| Compound | Space group | Functional | Splitting between majority- and minority-spin CBMs (HSE06-based G0W0, SOC included) [eV] | Fundamental gap from one-shot GW on top of HSE06 including spin–orbit effects [eV] | E(lowest empty d) − E_CBM (G₀W₀/HSE06 + SOC) [eV] |
|---|---|---|---|---|---|
| CrO(OH) | R3m | spin-polarised G₀W₀@HSE06 (with PBE+U's spin-orbit coupling added) | 0.00 | 5.64 | 0.00 |
| silver chromium diselenide | R3m | spin-polarised G₀W₀@HSE06 (with PBE+U's spin-orbit coupling added) | 0.00 | 1.46 | 0.00 |
| cubic ferric fluoride | Pm-3m | spin-polarised G₀W₀@HSE06 (with PBE+U's spin-orbit coupling added) | 0.00 | 8.31 | 0.00 |
| beta-manganese(II) pyrovanadate | C2/m | spin-polarised G₀W₀@HSE06 (with PBE+U's spin-orbit coupling added) | 0.24 | 2.64 | 0.00 |